orthorhombic Ca2Si (space group Pnma), Mg on Ca's site, site 4c at 0.15 0.25 0.58, in the growth that favours it most
functional: r2SCAN with HSE06 band edges
defect formation energy at mid-gap: 0.21 eV

HfS2 (space group P21/m), (101) surface, ending in S over S and Hf
functional: r2SCAN meta-GGA
surface formation energy: 0.27 J/m²

ErCoGa5 (space group P4/mmm), (101) surface, ending in half a plane of Er over Ga
functional: r2SCAN meta-GGA
isotropic surface stress f (tensile positive): 2.0 N/m

YInO₃ (101̄0) (space group P6₃cm), top layer O, then YInO, O and YInO₃
functional: r2SCAN meta-GGA
displacement of surface oxygen atoms away from the middle of the slab: -0.07 angstrom

Ta₂NbC₃ (space group Immm)
functional: r2SCAN meta-GGA
cell volume per atom: 11.2 Å³/atom

Ag₂SO₃ (001) (space group P2₁/c), top layer O, then Ag
functional: r2SCAN meta-GGA
surface formation energy: 0.37 J/m²

Li2MgSi (space group P-43m), Fe on Mg's site, site 3c at 0 0.5 0.5, in the growth that favours it most
functional: r2SCAN with HSE06 band edges
defect formation energy at the valence band maximum (q = +2): 1.55 eV
defect formation energy at the valence band maximum (q = +1): 0.91 eV
defect formation energy at the valence band maximum (q = 0): 1.09 eV
defect formation energy at the valence band maximum (q = -1): 1.52 eV

ordered Hf₀.₅Zr₀.₅O₂ (110) (space group I4₁md), top layer 2 O, then HfZr, from the bulk band edges
functional: r2SCAN meta-GGA
E_vac − E_CBM: 3.51 eV

orthorhombic GeS₂ (111), top layer S, then S and 2 S, from the bulk band edges
functional: HSE06 hybrid DFT
E_vac − E_CBM: 3.43 eV

Zn₃BeTe₄ (110) (space group I4̄2m), top layer ZnBeTe₂, then Te, from the bulk band edges
functional: r2SCAN+rVV10
E_vac − E_VBM: 5.43 eV

zinc-blende InP (space group F4̄3m), Mg–O complex (Mg_{In}–O_{P})
functional: r2SCAN meta-GGA
ΔE relative to the closest pair (lowest found, q = 0, d = 4.9 Å): 0.67 eV

Hg₂CdTeSe₂ (100) (space group Cmc2₁), top layer HgSe, then CdTe
functional: r2SCAN+rVV10
displacement of surface selenium atoms away from the middle of the slab: 0.11 angstrom
displacement of surface mercury atoms away from the middle of the slab: -0.52 angstrom

Ga3AlO6 (space group P-1), Mg on Al's site
functional: r2SCAN with HSE06 band edges
remark: further charges may be stable
emission FWHM at room temperature for electron capture in charge state 0: 0.68 eV

Ba₈HfTi₇O₂₄ (space group I4mm), neutral Ba vacancy defect (v_{Ba}), site 8c at 0.25 0.25 0.25, Ba-rich
functional: r2SCAN meta-GGA
ΔEf: 9.22 eV

C4H6Mn2O6 (space group P21/c), (10-2) surface, ending in H over O, from the bulk band edges
functional: r2SCAN+U+rVV10
E_vac − E_CBM: 1.67 eV

B-Nb₂O₅ (space group C2/c), F atom occupying an O lattice site (F_{O}), site 8f at 0.11 0.45 0.97
functional: HSE06 hybrid DFT
remark: further charges may be stable
spectral width of the emission at room temperature (h⁺ capture, initial q = 0): 0.66 eV